First-principles data

the reaction Ir(cod)(Cp)* + O* → Ir(cyclo[CCHCHCHCH])(cod)* + OH* on Ir(100) (cod: 1,5-cyclooctadiene) was studied in rev-vdW-DF2 (remark: this method missed its lab check; a lower minimum lies just before the saddle), where its activation barrier from the separately adsorbed reactants equals 0.41 eV.

the reaction TaH(NH2)Cp2* + H* → Ta(NH2)Cp2* + H2* on N-terminated ε-TaN(10-11) was studied in RPBE//rev-vdW-DF2 (remark: an adsorbate's ring lies on the surface, and has nearly left its metal; the path's real top is probably higher; only an estimate, as no saddle converged; a reactant or product has no intact minimum), where its activation barrier from the separately adsorbed reactants equals 0.97 eV.

Within rev-vdW-DF2, the reaction cyclo[CH2CH2CHCHCH2CHCHCH]* + O* → cyclo[CCHCH2CH2CHCHCH2CH]* + OH* on Pt(111) (remark: this method missed its lab check) is found to have an activation barrier from the separately adsorbed reactants of 1.55 eV.

Within rev-vdW-DF2, the reaction CuCl* + H* → Cu* + HCl* on Al/Cu-terminated η2-CuAl(001) (axes b < c < a) (remark: this method missed its lab check; only an estimate, as no saddle converged) is found to have an activation barrier from the separately adsorbed reactants of 1.89 eV.

the reaction Mo(CH2CHCH2)Cp(CO)2* + O* → Mo(cyclo[CCHCHCHCH])(CH2CHCH2)(CO)2* + OH* on Mo(321) precovered with 10.8 O per nm² (surface cell area 1.67 nm²) was studied in RPBE//rev-vdW-DF2 (remark: an adsorbed state may be short-lived; it may split as it lands), where its activation barrier from the separately adsorbed reactants equals 2.50 eV.

the reaction Si2H6* + Cl* → SiH3SiH2* + HCl* on Co/Si-terminated CoSi(100) precovered with 8.5 Cl per nm² (1.17 nm² cell) was studied in r2SCAN+rVV10//rev-vdW-DF2 (remark: the same calculation in rev-vdW-DF2 missed its lab check on clean surfaces' barriers; the surface itself rearranges; it may split as it lands; the layer rearranges into a higher form than its reference, and a lower one may exist; the slab's lower magnetic state isn't used), where its activation barrier from the separately adsorbed reactants equals 1.53 eV.

the reaction Ni(iPr-dad)2* + O* → Ni(CH3CH(CH3)NCHCHNC(CH3)CH3)(iPr-dad)* + OH* on Ni(111) (iPr-dad: 1,4-diisopropyl-1,4-diazabutadiene) was studied in RPBE//rev-vdW-DF2, where its activation barrier from the separately adsorbed reactants equals 1.31 eV.

the RhCl(CO)₂* + B* → Rh(CO)₂* + BCl* step on the (100) surface of Rh was studied in optB88-vdW//rev-vdW-DF2 (remark: the same calculation in rev-vdW-DF2 missed its lab check), where its activation barrier from the separately adsorbed reactants equals 0.72 eV.

the reaction Ru(acac)* + H* → Ru* + Hacac* on Al/Ru-terminated RuAl(110) (Hacac: acetylacetone (enol), acac: acetylacetonate) was studied in rev-vdW-DF2 (remark: this method missed its lab check; the saddle is only one stage's, and another may be higher; a much lower path may exist; DFT didn't follow the whole path), where its activation barrier from the separately adsorbed reactants equals 1.99 eV.

the reaction Ru(MeCp)2* + H* → Ru(MeCp)* + MeCpH* on Ru(0001) precovered with 10.1 H per nm² (1.59 nm² cell, MeCpH: 1-methylcyclopentadiene) was studied in r2SCAN+rVV10//rev-vdW-DF2 (remark: the same calculation in rev-vdW-DF2 missed its lab check on clean surfaces' barriers; the search may have missed a lower arrangement of the layer; the path may rise further; only an estimate, as no saddle converged), where its activation barrier from the separately adsorbed reactants equals 1.19 eV.

Within RPBE//rev-vdW-DF2, the reaction ScCp3* + H* → ScCp2* + CpH* on Sc/Si-terminated ScSi(010) (axes c < a < b) (remark: an adsorbate's ring lies on the surface, and has nearly left its metal; the barrier may be far too high, as the path may not begin at the reactant's lowest pose; only an estimate, as no saddle converged) is found to have an activation barrier from the separately adsorbed reactants of 1.01 eV.

Within rev-vdW-DF2, the reaction W(C6H6)* + O* → W(cyclo[CCHCHCHCHCH])* + OH* on W(110) (remark: this method missed its lab check; an adsorbate's ring lies on the surface, and has nearly left its metal; the barrier may be far too high, as the path may not begin at the reactant's lowest pose) is found to have an activation barrier from the separately adsorbed reactants of 2.01 eV.